harmonic transition-state theory on r2SCAN+rVV10//rev-vdW-DF2 gives the reaction Rh(acac)3* → Rh(CH3C(O)CHC(CH2)O)(acac)2* + H* on Rh(111) precovered with 1.3 acac per nm² (1.57 nm² cell, acac: acetylacetonate) (remark: the same calculation in rev-vdW-DF2 missed its lab check on clean surfaces' barriers; the slab's lower magnetic state isn't used; may be too fast, as any rise to the separated fragments isn't counted) a lg(k_fwd/s⁻¹) at 200 °C of 10.8, a lg(k_fwd/s⁻¹) at 300 °C of 11.2 and a lg(k_fwd/s⁻¹) at 400 °C of 11.5.

rev-vdW-DF2 gives the band of the rock of CH3 bonded to N (mixed with the antisymmetric deformation of CH3 bonded to N; the highest in wavenumber of 3 such; 3 modes per cell) at the reacting site after the step Si-H* + Hf(NMe2)4 → Si-Hf(NMe2)3* + HNMe2 on H-saturated Si₀.₅Ge₀.₅(100)-(2×1) with one H per dimerized surface atom (supercell cross-section 1.2 nm²) (remark: not checked against measurements; one random arrangement of the alloy; the product may have lower forms) an out-of-plane IR intensity per cell of 11 km/mol.

rev-vdW-DF2//r2SCAN+rVV10 gives the etch step (*Si)2(*SiH)SiCl + Cl(g) → Si-Cl-Si, with the radical bridging the two atoms whose bond has parted (Cl• breaking the Si-Si dimer bond) on Si(100)-(2×1), with one H on each dimer atom (1.18 nm² cell) (remark: not checked against measurements; its electronic state is in doubt; without the halogen atom's spin-orbit coupling) an E(product) − E(separated reactants) of -1.70 eV.

r2SCAN on r2SCAN+rVV10 geometries predicts that intact adsorbed EtOH on clean (110) surface of GaAs (coverage 0.74 × 10¹⁴ cm⁻²) has a vacuum level (VL) shift due to the adsorbate, referenced to the adsorbate-free surface of -0.62 eV.

B2GP-PLYP-D3(BJ)//ωB97X-D3(BJ) gives the appearance of O⁺ from gaseous RuO₂I₂ under electron impact (co-products: RuOI₂ + 2 e⁻) (remark: not checked against measurements; a ground state's spin is unsure) a thermochemical threshold at 0 K of 18.21 eV.

rev-vdW-DF2//r2SCAN+rVV10 gives Zr(NMe2)4 adsorbed on hydroxylated monoclinic HfO2(-111), with 2.3 terminal OH, 2.3 bridging OH and 2.3 H2O per nm² (undissociated, 0.76 molecules/nm²) (remark: not checked against measurements; at best metastable, as a reacted form is lower in r2SCAN+rVV10) an adsorption energy, negative when adsorption is favourable of -1.16 eV.

ωB97M-V//r2SCAN+rVV10 with a CCSD(T) cluster correction predicts that the etch step (*O)3Si(OH) + HF(g) + HF(g) → (*O)3SiF + HF(g) + H2O(g) (HF replacing OH, with a second HF as the proton's relay) on amorphous SiO₂ with an OH coverage of 4.1 nm⁻² (initial d(Si–O) = 1.60, 1.63, 1.64, 1.64 Å at one Si site, 1.45 nm² supercell) (remark: not checked against measurements; one patch of a glass that a learned potential made; one site of one small amorphous model; the surface is metastable, as it has a lower form) has a total binding energy of the two co-adsorbed molecules before reaction (negative if bound) of -1.11 eV, an energy of reaction between the separated reactants and the separated products of -0.28 eV, a reaction energy before product desorption, relative to the separated reactants of -1.44 eV and an energy to desorb both gaseous products of 1.15 eV.

r2SCAN+rVV10 predicts that the reaction BH3(g) → BH2* + H* (dissociative adsorption; BH2 goes to the Sn atom and H to the Ge atom) at the two atoms of one dimer (bare Ge and bare Sn) on Ge(001)-(2×1):H surface, apart from the reacting sites (periodic surface cell, 2.56 nm²) has a new B-Sn bond length in the product of 2.22 Å and a new H-Ge bond length in the product of 1.55 Å.

rev-vdW-DF2 gives the decomposition CCN* → C2* + N* over MnP-structured RhSi (011), Si termination, axes b < a < c (remark: this method missed its lab check) an activation energy from the adsorbed reactant of 2.46 eV.

DFT-r2SCAN gives a Zn atom (bonded to 4 O; 3.89 Å from the defect) at interstitial H (charge -1; as a hydroxyl; nearest metals Ga at 2.5 Å, Ga at 2.6 Å, Zn at 2.6 Å, Ga at 2.8 Å and Zn at 2.9 Å) in a-InGaZnO₄ obtained at a quenching rate of 270 K ps⁻¹ (remark: such values missed their lab check; a learned potential made the glass; it may ionize in a larger cell; metals trap two of the electrons, and in HSE06 such forms are almost never as stable as charge +1) an electric quadrupole interaction constant C_Q(⁶⁷Zn) of 32.1 MHz and a η (EFG) of 0.59.

HSE06//r2SCAN+rVV10 predicts that the removal of one surface atom as H2O(g) on rearranged form of fluorinated rutile TiO2(110), with terminal F and bridging F, after adsorbing 7.0 HF per nm² (1.15 nm² cell) (remark: not checked against measurements; a rebuilt layer, which a real surface needn't reach; an upper bound; sensitive to the slab's thickness) has an E_rem, lowest value among the sites found, any ligands sourced from the surface of 0.98 eV.

CCSD(T)//ωB97X-D3(BJ) gives the gas-phase dissociative ionization e⁻ + CF2=CFCH=CH2 → CF2CFCHCH + H⁺ + 2 e⁻ (parent molecule: 1,1,2-trifluoro-1,3-butadiene) a thermochemical threshold at 0 K of 18.42 eV.

ωB97M-V//ωB97X-D3(BJ) predicts that the gas-phase reaction Y(NH₂)₃⁻ → Y(NH₂)₂ + NH₂⁻ (remark: not checked against measurements) has a D(0 K) of 3.69 eV.

DFT-r2SCAN predicts that hydrogen interstitial defect in a-In-Zn-O, In/Zn = 5/1 (mean across O sites with 3 In in the first coordination shell) (remark: a learned potential made the glass; not checked against measurements) has a relative site energy versus the average O site (q = +1) of -0.23 eV.

DFT-r2SCAN gives the Σ11 (332)[1-10] symmetric tilt grain boundary in CsCl-type NiAl (remark: not checked against measurements) a grain boundary energy per unit area of 0.906 J m⁻² and a BFV (boundary free volume per unit area) of 0.32 Å.

r2SCAN+rVV10 with HSE06 band edges predicts that interstitial tungsten in molybdenite (molybdenum disulfide) (P6₃/mmc) (remark: a lower state may be missing; a charge may not be stable; a further charge may be stable) has a lowest stable charge state of -2 e.